Calculated properties

gaseous B(GeH3)Cl2, name: dichloro(germyl)borane by G0W0@ωB97X-D3(BJ)//ωB97X-D3(BJ) => binding energy of occupied level 7 counted down from the HOMO, degenerate levels counted once 17.0 eV, binding energy of occupied level 8 counted down from the HOMO, degenerate levels counted once 19.0 eV
amorphous indium gallium zinc oxide with an atomic ratio of In:Ga:Zn = 2:1:2, Zn atom (bonded to 4 O; 2.41 Å from the defect) at an O vacancy holding one H (charge +1; as H on metal; the missing O was bonded to 1 In, 1 Ga and 1 Zn; nearest metals Ga at 1.7 Å, In at 2.3 Å, Zn at 2.4 Å, In at 3.3 Å and Zn at 3.3 Å) by r²SCAN (remark: such values missed their lab check; a learned potential made the glass) => C_Q (e²qQ/h) of ⁶⁷Zn 23.4 MHz, electric-field-gradient (EFG) asymmetry η 0.86
tetragonal Nb$_4$N$_3$ [I4/mmm, #139], Pd diffusing by the vacancy mechanism, on the Nb sublattice, in a pair with one Nb vacancy by r²SCAN => q$_{Bader}$(Pd) at the transition state -0.39 e, m_Pd at the TS 0 μB, transition-state relaxation volume 1.4 Å3, shortest Pd–N separation in the transition-state geometry 2.44 angstrom, shortest Pd–Nb separation in the transition-state geometry 2.62 angstrom
Co at the Σ9 (114)[1-10] symmetric tilt grain boundary in fcc Ir, 0.8 solute atoms per nm² by r²SCAN (remark: this method missed its lab check; a lower structure may exist) => minimum segregation energy over all sites, relative to the most stable bulk Ir site (negative if bound) -0.22 eV
SiO2 on 4H-SiC(1-100), O atom (bonded to 2 Si at 1.65 Å with an angle of 116°; bonded to the added Si; 1.6 Å into the amorphous SiO2 from the interface) at Si on C's site (charge 0; 0.2 Å into the amorphous SiO2 from the interface) in a stack by r2SCAN ΔSCF on HSE06 geometries (remark: atoms' shifts narrowly missed their lab check; one small model of the interface) => ΔE$_B$(O 1s) relative to the same atom in the defect-free system -0.29 eV
β-Si$_3$N$_4$ [P6$_3$/m, #176], C–vacancy defect pair (C$_\text{N}$–v$_\text{N}$), 3-fold Si-coordinated N site (mean distance 1.73 Å) and 3-fold Si-coordinated N site (mean distance 1.74 Å), total magnetic moment 1 μB for q = -1 and 0 μB for q = -2, metastable configuration for q = -2 by r2SCAN + one-dimensional multiphonon theory with HSE06 coupling (remark: the pair isn't bound at some charges; depends on where the coupling is taken; such values missed their lab check badly, and real capture can be far faster) => electron capture cross-section σ$_n$ at 300 K via direct multiphonon emission, defect charge q = -1 before capture 1.1e-18 cm²
amorphous Ga-Zn oxide (Ga:Zn = 1:2), Zn atom (bonded to 4 O; 2.44 Å from the defect) at interstitial H (charge +1; as a hydroxyl; nearest metals Zn at 2.4 Å, Zn at 2.5 Å, Ga at 2.6 Å, Zn at 2.7 Å and Ga at 3.4 Å) by HSE06 on r2SCAN geometries (remark: such values missed their lab check; a learned potential made the glass; includes a lasting rearrangement of the glass) => C_Q (e²qQ/h) of ⁶⁷Zn -5.1 MHz
cubic Y$_2$O$_3$ [Ia$\bar{3}$, #206], Bi substitutional on Y (Bi$_\text{Y}$), charge -3, spin 1/2, on the Y site with 6 O at a mean 2.28 Å, about C1 symmetry, nucleus: O with 4 Y at 2.23 to 2.33 Å, 3.49 Å from the atom with the most spin by r2SCAN on HSE06 geometries (remark: this charge is never the stable one) => nuclear quadrupole coupling constant of ¹⁷O -1.26 MHz, Voronoi spin population of the atom 0.036 electrons
hexagonal NbSi$_2$ [P6$_2$22, #180], Rh substitutional on Si (Rh$_\text{Si}$), chemical potentials bounded by the elemental phases or spontaneous vacancy formation, competing compounds not considered by PBEsol on r2SCAN geometries (remark: not checked against measurements) => dissolution energy of Rh from bulk Rh (Nb-rich) 0.31 eV, dissolution energy of Rh from bulk Rh (Si-rich) 1.30 eV
hydroxylated α-cristobalite SiO$_2$(101) (single silanols, 4.9 OH/nm²), band of the C-O stretch of O bonded to C and Hf (mixed with the rock of CH3 bonded to C; the lower in wavenumber of 2 such; 2 modes per cell) at the reacting site after the step O-H* + Hf(OiPr)4 → O-Hf(OiPr)3* + iPrOH, 1.6 nm² per periodic cell by rev-vdW-DF2 (remark: the product may have lower forms) => average length of the bonds undergoing the stretching vibration 1.433 angstrom
non-crystalline Sc$_2$O$_3$, one H2 molecule, at one cell's bottleneck, in a ring of 4 Sc and 4 O atoms, centred 1.71 Å from the nearest atom of the undisturbed glass, closest contact H to O 1.76 Å, at the transition state by r2SCAN+rVV10 (remark: a learned potential made the glass; for the intact gas, which may also react with the glass) => highest harmonic frequency of the guest (host atoms fixed) 4010 1/cm, 2nd highest harmonic frequency of the guest (host atoms fixed) 1190 1/cm, 3rd highest harmonic frequency of the guest (host atoms fixed) 1120 1/cm, 4th highest harmonic vibrational wavenumber of the guest in the rigid glass 890 1/cm, 5th highest harmonic vibrational wavenumber of the guest in the rigid glass 700 1/cm
(V_N + O) near the interface of polar-oriented GaN with overlying Si$_3$N$_4$, depth 1.4 Å in a-Si$_3$N$_4$ from interface 2 with the N face (000$\bar{1}$) of GaN by HSE (remark: one site in one model) => total spin magnetic moment (q = +1) 0.00 μB, distance from the O atom to its nearest bonded neighbor, Si, in the +1 charge state 1.616 angstrom, IAO-based partial atomic charge on O at total charge +1 -0.88 e
a-In-Ga-O (cation ratio In:Ga = 1:5), O atom (neighbours Ga at 1.82 Å (which has 5 O), In at 2.07 Å (5 O), In at 2.08 Å (6 O)), sample 5, generated by quenching, no defect introduced, smeared by 1 eV, energy axis anchored to the peak position measured for ZnO by r2SCAN with half a core hole (remark: not checked against measurements; a learned potential made the glass) => peak absorption cross section at the oxygen K edge (1st peak out of 4) 0.95 Mb, σ$_{peak}$ (O K-edge, 2nd of 4 peaks) 0.99 Mb, oxygen K-edge X-ray absorption cross section at peak 3 of 4 0.93 Mb, oxygen K-edge X-ray absorption cross section at peak 4 of 4 0.44 Mb
reaction Rh(C2H4)2(acac)* + O* → Rh(CH3C(O)CHC(CH2)O)(C2H4)2* + OH* on Rh(100), acac: acetylacetonate by RPBE//rev-vdW-DF2 (remark: this method puts whole depositions too far uphill) => energy change of the surface reaction, each species adsorbed on its own -0.52 eV
barrier-top structure of the gas-phase ligand exchange RhCl₃ + SiH₃N(CH₃)₂ → Rh(N(CH₃)₂)Cl₂ + SiH₃Cl, on the singlet potential energy surface by ωB97X-D3(BJ) => imaginary frequency magnitude 150 1/cm, rhodium–carbon interatomic distance for the additional bond joining the reactants 2.40 angstrom, Mayer bond order of the additional Rh–C bond between the two reactants 0.17, rhodium–hydrogen interatomic distance for the additional bond joining the reactants 2.03 angstrom, Mayer bond order of the additional Rh–H bond between the two reactants 0.18, Σq_Hirshfeld (atoms of reactant 1) -0.22 e
Ta impurity at the Σ7 (321)[$\bar{1}$11] symmetric tilt grain boundary of face-centered cubic Cu, 1 solute atom per 0.96 nm² by r²SCAN (remark: only its sign was checked against measurements) => Rice-Wang change in work of separation per solute atom, solute at its most stable site on either fracture surface (negative if embrittling) 0.29 eV, change in work of separation per unit area (solute at its most stable site on either fracture surface) 0.05 J m-2
TaIr [Pmma] by TASK (remark: not checked against measurements; the lattice has imaginary phonons at 295 K in one or more functionals) => ballistic-limit conductance per cross-sectional area, current crossing the (111) plane 0.954 ×10¹⁵ S/m², orientation-averaged ballistic conductance per unit area 0.836 ×10¹⁵ S/m²
free-standing HfO$_2$ slab (parent phase: monoclinic P21/c, orientation: ($\bar{1}$01), cation layers: 8), 5 H$_2$O adsorbed on each surface per 35 Å² cell by r2SCAN+rVV10 (remark: not checked against measurements) => average bond length of 3-fold coordinated surface O 2.09 angstrom, Bader partial charge averaged over surface oxygen atoms bridging 3 cations -1.30 e, mean metal–ligand bond length of surface OH species attached to 1 metal centre 2.21 angstrom, mean QTAIM charge of surface OH with 1 nearest-neighbour cation -0.70 e, mean bond distance from surface OH to its 2 neighbouring cations 2.24 angstrom, average Bader charge of surface OH bonded to 2 cations -0.70 e
unsupported 6-cation-layer (111) slab cleaved from ferroelectric o-HfO$_2$ (Pca21), polar axis c, OH⁻ and H⁺ added on the positive and negative faces (1 × each), co-doped 2 Gd for Hf and 1 O vacancy per 45 Å² cell, dopants in the middle layers by LDA on r2SCAN+rVV10 geometries (remark: not checked against measurements; the doped film is only metastable; sensitive to the arrangement of H; its sign can depend on which middle layer the dopants took) => change in vacuum-level offset upon doping (positive-polarization face minus negative-polarization face) 0.06 eV
ferroelectric o-phase (Pca21) Hf$_{0.5}$Zr$_{0.5}$O$_2$ (001) layer between two grounded W (110) contacts, 8-cation-layer film, cation-ordered, strained bcc W electrodes matching the film, abrupt single domain, cubic fluorite taken as zero polarization, P pointing from bottom interface to top, one O added between cation planes 5 and 6 from the bottom, 1 per 79 Å², charge-neutral cell, counting starts at the interface P points away from by r2SCAN+rVV10 (remark: not checked against measurements) => out-of-plane polar off-centering of cations relative to anions in cation plane 2 0.32 angstrom, out-of-plane polar off-centering of cations relative to anions in cation plane 3 0.33 angstrom, out-of-plane polar off-centering of cations relative to anions in cation plane 4 0.34 angstrom, out-of-plane polar off-centering of cations relative to anions in cation plane 5 0.34 angstrom, out-of-plane polar off-centering of cations relative to anions in cation plane 6 0.23 angstrom, out-of-plane polar off-centering of cations relative to anions in cation plane 7 0.19 angstrom
wurtzite GaN, Mn–vacancy defect pair (Mn$_\text{Ga}$–v$_\text{Ga}$), charge 0, spin 5/2, about Cs symmetry, nucleus: Ga with 4 N at 1.92 to 1.95 Å, 5.54 Å from the atom with the most spin, mean of 2 alike by PBEsol on HSE06 geometries (remark: may be spin-contaminated; not a gapped ground state in this method; the isotropic part lacks core polarization) => isotropic hf interaction constant a of ⁶⁹Ga -16.5 MHz, dipolar hyperfine coupling T(⁶⁹Ga) (A∥ = A$_{iso}$ + 2T) -0.28 MHz
HfZrO$_4$ [Pc, #7], N–Sc defect pair (N$_\text{O}$–Sc$_\text{Hf}$), polar orthorhombic polymorph, (001) planes occupied alternately by hafnium and zirconium, defect of net charge +2 at the oxygen position 2.04 to 2.13 Å from 2 Hf and 2.17 Å from 1 Zr by r²SCAN (remark: such values missed their lab check, which had only other elements) => initial-state shift in Hf 4f core-electron binding energy (ΔCEBE) from its perfect-crystal value, for a single atom 2.9 Å from the defect center 0.21 eV, initial-state shift in Zr 3d core-electron binding energy (ΔCEBE) from its perfect-crystal value, for a single atom 3.0 Å from the defect center 0.35 eV, initial-state shift in Zr 3d core-electron binding energy (ΔCEBE) from its perfect-crystal value, for a single atom 3.2 Å from the defect center 0.42 eV, initial-state shift in Zr 3d core-electron binding energy (ΔCEBE) from its perfect-crystal value, for a single atom 3.7 Å from the defect center 0.49 eV
a-In-Ga-O (cation ratio In:Ga = 2:1), O atom (bonded to 3 In; 2.93 Å from the defect) at an O vacancy holding one H (charge +1; as H on metal; the missing O was bonded to 1 In and 2 Ga; nearest metals Ga at 1.9 Å, Ga at 2.5 Å, In at 2.6 Å, In at 2.9 Å and Ga at 3.6 Å) by HSE06 on r2SCAN geometries (remark: such values missed their lab check; a learned potential made the glass) => ¹⁷O quadrupole coupling C_Q (eQV_zz/h) 5.55 MHz
amorphous indium gallium zinc oxide with an atomic ratio of In:Ga:Zn = 3:2:1, O atom (bonded to 1 Ga and 2 Zn; 1.98 Å from the defect) at interstitial H (charge +1; as a hydroxyl; nearest metals In at 2.6 Å, In at 2.7 Å, In at 2.7 Å, Ga at 2.8 Å and In at 3.0 Å) by HSE06 on r2SCAN geometries (remark: such values missed their lab check; a learned potential made the glass) => ¹⁷O quadrupole coupling C_Q (eQV_zz/h) -4.24 MHz